Computed values

Ba3Sc2O6 (I4/mmm) / diffusion Monte Carlo on cohesion (with LDA's fixed nodes) / DMC atomization energy per atom 6.017 eV/atom
CsSe₄ (Pbcm) / diffusion Monte Carlo on cohesion (with LDA's fixed nodes) / DMC atomization energy per atom 2.672 eV/atom
Mg₂Al₂Se₄S (P3̄m1) / diffusion Monte Carlo on cohesion (with LDA's fixed nodes) / DMC atomization energy per atom 3.96 eV/atom
Ba₂Mg₃H₁₀ (C2/m) / diffusion Monte Carlo on cohesion (with LDA's fixed nodes) / DMC atomization energy per atom 2.61 eV/atom
Ba₂Sc₂O₅ (Ima2) / diffusion Monte Carlo on cohesion (with LDA's fixed nodes) / DMC atomization energy per atom 6.27 eV/atom
Li2SrCl4 (I-42d) / diffusion Monte Carlo on cohesion (with LDA's fixed nodes) / DMC atomization energy per atom 3.861 eV/atom
rock-salt BaS (Fm3̄m) / diffusion Monte Carlo on cohesion (with LDA's fixed nodes) / DMC atomization energy per atom 4.86 eV/atom [experiment: cohesive energy 218 kcal/mol]
Rb2Se2 (P-62m) / diffusion Monte Carlo on cohesion (with LDA's fixed nodes) / DMC atomization energy per atom 2.82 eV/atom
Ba₃Y₂O₅F₂ (I4/mmm) / diffusion Monte Carlo on cohesion (with LDA's fixed nodes) / DMC atomization energy per atom 6.03 eV/atom
Ba₂Sr₂As₂O (I4/mmm) / diffusion Monte Carlo on cohesion (with LDA's fixed nodes) / DMC atomization energy per atom 4.05 eV/atom
Al₅O₇(OH) (P6₃mc) / diffusion Monte Carlo on cohesion (with LDA's fixed nodes) / DMC atomization energy per atom 6.19 eV/atom
SiC₄H₈Br₄ (P4̄2₁c) / diffusion Monte Carlo on cohesion (with LDA's fixed nodes) / DMC atomization energy per atom 3.67 eV/atom